DFT results

With HISS, we obtain for a-In-Ga-O (In:Ga = 1:2) containing an O_i defect (site forming a peroxide in charge state 0, one O bonded to Ga (1.83 Å) and In (2.26 Å), the other to two In (2.14 and 2.45 Å)) (remark: a learned potential made the glass; not checked against measurements, and a related check on crystals missed; a single hole may be bound too weakly; one site in one model; includes a lasting rearrangement of the glass) a U_eff of -0.85 eV.
With transition-state theory on r2SCAN+rVV10, we obtain for the reaction Ta-N + H2O → Ta-OH + H-N of one molecule with one Ta-N bond in amorphous Ta3N5 (at one 2.09 Å bond picked as typical, with the attacked Ta bonded to 5 N, and the leaving N to 4 Ta at angles of 97°, 99° and 148° to the bond) (remark: not checked against measurements; a learned potential made the glass; other bonds change too; may be several orders of magnitude too high; the search is unsure in glasses with a metal; the attacked bond doesn't fully break; no tunnelling or back reaction) a log₁₀ k (k in s⁻¹, from the reactant complex, 25 °C) of 0.7 and a base-10 logarithm of the per-bond reaction rate in s⁻¹ under equilibrium with the gas phase (p = 1 bar, T = 25 °C) of 0.5.
With LAK on r2SCAN geometries, we obtain for an H atom (neighbours Ga at 1.53 Å (which has 3 O); nearest O at 2.73 and 2.89 Å; H at 2.00 Å) at an O vacancy holding two H (charge 0; as two H on metals; the missing O was bonded to 1 In, 1 Ga and 1 Zn; nearest metals Ga at 2.0 Å, Zn at 2.2 Å, In at 2.2 Å, Ga at 3.0 Å and Zn at 3.7 Å) in reduced-density amorphous InGaZnO₄ (ρ = 4.75 g cm⁻³) (remark: such values missed their lab check, which had only other elements; a learned potential made the glass) a ²H quadrupolar coupling constant (C_Q) of 0.086 MHz and an asymmetry parameter η of the electric field gradient tensor of 0.02.
Calculations on an isolated neutral V–Zn atom pair (pair energy minus the sum of the isolated-atom energies, lowest state found) with scalar-relativistic CCSD(T) (remark: not checked against measurements) yield a pair interaction energy at an interatomic distance of 2.2 Å of 0.493 eV and a pair interaction energy at an interatomic distance of 2.4 Å of 0.091 eV.
With ωB97M-V//ωB97X-D3(BJ), we obtain for the gas-phase dissociation RuOF⁻ → RuO + F⁻ (remark: not checked against measurements; a ground state's spin is unsure) a fragmentation energy at 0 K of 3.40 eV.
With r2SCAN on r2SCAN+rVV10 geometries, we obtain for an N atom (bonded to 2 C, and to Hf of the surface) of intact adsorbed pyridine on F-terminated m-HfO₂(-111) (18.3 F nm⁻²) (0.76 nm⁻² coverage) (remark: the surface is metastable, as it has a lower form; a bond of the surface opens) a Q_Bader of N (ground state) of -1.36 e, a Bader charge on core-ionised N, counting the hole's positive charge of -1.22 e and an adsorbate's uptake of Bader electrons in response to core ionisation (overstates the charge transfer) of 0.16.
With PBEsol + Boltzmann transport with a constant relaxation time, we obtain for HfOs (Pm-3m) (r2SCAN structure) (remark: the same calculation in r2SCAN missed its lab check on Hall coefficients for a constant mean free path) an ordinary R_H at 295 K (low-field limit, negative if electron-like) of 5.95 ×10⁻¹⁰ m³/C.
With r2SCAN+rVV10, we obtain for layered hexagonal phase of AlN containing boron at 8.33% and lutetium at 8.33% of the cation sites, constrained to stay flat (fully relaxed Al₄₀B₄Lu₄N₄₈ supercell, one special quasi-random structure) an effective coordination number of nitrogen of 3.6 and a mean bond length at N sites of 1.865 angstrom.
Calculations on an anatase cell of 8 TiO₂ units with calcium replacing 1 of the titanium atoms and 2 H in the interstices (most favorable arrangement found, P1 symmetry, no external stress, a ≤ b in the ideal anatase frame) with r2SCAN+rVV10 (remark: not checked against measurements; includes local shifts around the defects) yield a mean Ti polar displacement along the a axis of 0.003 angstrom, a mean Ti polar displacement ⟨u_b⟩ of 0.039 angstrom and an average polar shift of Ti in the c direction of 0.044 angstrom.
Calculations on the gas-phase dissociative electron attachment e⁻ + Ir(allyl)(CO)2 → Ir(CO)2 + allyl⁻ with r2SCAN-D4//ωB97X-D3(BJ) (remark: not checked against measurements) yield a thermodynamic threshold energy at 0 K of 3.07 eV.
Calculations on the reaction Ru(EtCp)(NC4H4) → C11H12NRu* + H* (by C-H scission; Ru(EtCp)(NC4H4) = (ethylcyclopentadienyl)(pyrrolyl)ruthenium) at a full inhibitor layer of acetylacetone (enol) (bound by Hacac → C5H7O2* + ½ H2; 2.5 per nm²) on clean ruthenium (0001) surface (1.57 nm² surface unit cell, gas-phase pressure of 10 Pa) with transition-state theory on rev-vdW-DF2//r2SCAN+rVV10 (remark: not checked against measurements; a spectator ligand has slipped on or left its metal; an unconfirmed saddle; other bonds change too; the inhibitors move aside, over an unknown barrier; the top may be a constrained point on the way into the layer; with estimated vibrations) yield an Arrhenius E_a of the reaction from the adsorbed state at 250 °C of 1.87 eV, a log10 of the surface reaction rate constant relative to the adsorbed state, k in s⁻¹, T = 250 °C of -5.4, a log k_b (base 10, backward reaction, s⁻¹) at 250 °C of 8.7 and a log10 of the reactive sticking probability at 250 °C of -16.5.
Calculations on Ta(NH)I₃* dissociation to Ta(NH)I₂* + I* over ε-TaN(10-11) with N termination with harmonic transition-state theory on RPBE//rev-vdW-DF2 (remark: an earlier saddle may be higher; a reactant or product has no intact minimum) yield a 300 °C reverse rate constant per site at unit coverages, log10(k/s⁻¹) of 4.8.
Calculations on C on O's site next to C on O's site in alpha-quartz SiO2 (P3221) (charge -1, spin 1/2, about C1 symmetry, nucleus: Si with 3 O at 1.63 to 1.66 Å and 1 C at 1.80 Å, 2.83 Å from the atom with the most spin) with DD-PBE0 on HSE06 geometries yield a Voronoi atomic spin population ρ of 0.035 electrons.
With DFT-r2SCAN, we obtain for the N_O defect in a-In-Zn-O (In/Zn = 2/1) (O site originally coordinated by four In atoms at 2.05, 2.10, 2.20 and 2.34 Å) (remark: a learned potential made the glass; not checked against measurements, and a related check on crystals missed; the RPA puts such levels lower in energy; one site in one model; in a larger cell the conduction band may take its electrons) a (+/-) defect level below the bottom of the conduction band of -0.41 eV.
Calculations on an F atom (in C4F4; bonded to C; F-C 1.30 Å) of reacted hexafluorobutadiene (split into C4F4 (on O and Zr) and 2 × F (on Zr)) on clean m-ZrO₂(-111) (0.75 nm⁻² coverage) with r2SCAN ΔSCF on r2SCAN+rVV10 geometries (remark: not checked against measurements; other products may be lower) yield a F 1s core-level shift relative to F bonded to C in gas-phase C₄F₆ (heavy-atom neighbor at 1.31 Å) of -1.47 eV, an initial-state part of the F 1s shift (relative to F bonded to C in gaseous C4F6, 1.31 Å from its heavy neighbour) of 0.13 eV and a final-state (screening) part of the F 1s shift (relative to F bonded to C in gaseous C4F6, 1.31 Å from its heavy neighbour) of -1.60 eV.
With CCSD(T)//ωB97X-D3(BJ), we obtain for gaseous GaH2(OH2) (name: aquadihydridogallium) (remark: not checked against measurements) a vertical ionization energy of 7.05 eV, an adiabatic IP of 5.77 eV, a vertical electron affinity (VEA) of 0.20 eV, an EA (adiabatic, anion made up of loosely associated fragments) of 1.32 eV and a vertical detachment energy of the anion (weakly bound fragments) of 2.14 eV.
With r2SCAN+rVV10, we obtain for brookite TiO₂ with 1 Zn substituting for Ti and 1 O vacancy per 16 formula units (most stable arrangement identified, cell fully relaxed at 0 GPa) (remark: this method missed its lab check; these methods wrongly put other TiO2 phases below rutile; the brookite cell's phonons weren't tested) an energy difference ΔE relative to the rutile structure of -6.4 meV per formula unit.
Calculations on a Zn atom (bonded to 4 O; 3.50 Å from the defect) at interstitial H (charge -1; as H on metal; nearest metals Zn at 1.7 Å, In at 2.0 Å, Zn at 3.0 Å, In at 3.0 Å and Zn at 3.5 Å) in amorphous oxide with a metal composition of In:Ga:Zn = 2:1:3 with DFT-r2SCAN (remark: such values missed their lab check; a learned potential made the glass; usually not the lowest form at this charge) yield a zinc-67 quadrupolar coupling C_Q of -25.3 MHz and an asymmetry parameter η of the electric field gradient tensor of 0.76.
With B3LYP-D4/C-PCM with 12 explicit outer waters, we obtain for the neutral complex [Hg(OH)₂(H₂O)] in water (T-shaped, singlet) a mean bond length ⟨Hg–OH⟩ of 2.016 angstrom, an average Hg–OH₂ bond length of 2.808 angstrom, an average number of H-bonds donated to outer-shell waters of 4 and an average number of hydrogen bonds accepted from outer-sphere water molecules of 3.5.
Calculations on a Ga atom (with a share of the trapped electrons; neighbours O at 1.89, 1.91 and 1.94 Å; nearest metal Zn at 2.70 Å; 1.74 Å from the defect) at an O vacancy (charge 0; the missing O was bonded to 2 In, 1 Ga and 1 Zn; nearest metals Zn at 1.7 Å, Ga at 1.7 Å, In at 2.6 Å, In at 3.0 Å and In at 3.7 Å) in amorphous In-Ga-Zn oxide (In:Ga:Zn = 3:2:1) with LAK on r2SCAN geometries (remark: such values missed their lab check; a learned potential made the glass) yield a C_Q (e²qQ/h) of ⁷¹Ga of 19.8 MHz and an asymmetry parameter η of the electric field gradient tensor of 0.46.
Calculations on MoOCl4 adsorbed on a-Ta₂O₅ with a surface OH coverage of 4.7 per nm² (lateral cell area: 1.27 nm²) with transition-state theory on r2SCAN+rVV10 (remark: not checked against measurements; includes a surface proton's move; one patch of a glass that a learned potential made; the slab has a lower form) yield a molecular desorption activation energy from the local Arrhenius slope at 250 °C of 1.53 eV, a log10(ν_des / s⁻¹) for desorption of the intact molecule at 250 °C of 17.4, a log10 of the molecular desorption rate constant in s⁻¹ at 150 °C of -0.9, a log10 of the molecular desorption rate constant in s⁻¹ at 250 °C of 2.6, a log10 of the molecular desorption rate constant in s⁻¹ at 350 °C of 5.0 and a log10 of the molecular desorption rate constant in s⁻¹ at 450 °C of 6.7.
With r2SCAN+rVV10, we obtain for a shorted FeCAP made of (111)-oriented Pca21 Hf₀.₅Zr₀.₅O₂ and Ru(0001) electrodes (6 cation planes thick, ordered alloy, hcp Ru strained to fit the film, abrupt single-domain model, polarization counted from cubic fluorite, with Ta in place of all the outermost cations and 1/2 O added for each outermost cation at its top interface, polarized toward the top interface) (remark: not checked against measurements; the film became distorted at an interface) an n-type Schottky barrier shift at the top interface with respect to the stoichiometric case of -0.76 eV.
Calculations on O adatom on Mo(110) precovered with 4.6 O atoms per nm² (simulation cell of 1.75 nm² in the surface plane) with rev-vdW-DF2 (remark: this method missed its lab check on clean surfaces; the clean surface's cell may differ in width) yield a ΔΔE_ads vs. clean surface (positive = weaker binding) of 0.17 eV.
Calculations on one Ne atom in OSG (SiCOH) with one methyl group per three Si atoms (modeled as Si₃₀C₁₀O₅₅H₃₀) (one amorphous cell, at the diffusion path's bottleneck, nearest atom 2.1 Å from its center in the gas-free matrix, minimum penetrant–matrix distance Ne–H 2.25 Å) with r2SCAN on r2SCAN+rVV10 geometries (remark: not checked against measurements; the glass is a bond-switching model) yield a permeation activation energy E_P (maximum along the most favorable pathway through the glass, measured from the free gas) of 0.19 eV and a diffusion energy barrier ΔE_diff (top of the easiest pathway through the glass, with the lowest-energy site as zero) of 0.25 eV.